Simulation summary

| formula | space group | method | D(E) averaged from about 0.2 eV below to about 0.2 eV above EF [states/eV per atom] |
|---|---|---|---|
| TiTaSe4 | P-3m1 | LDA | 0.442 |